DFT results

* Zn2STe (space group R3m), -1% uniaxial strain along [0001]: GLLB-SC me* 0.17 m_e
* BiLa2Sb (space group P4/mmm): PW91 calculated band-gap energy 0.00 eV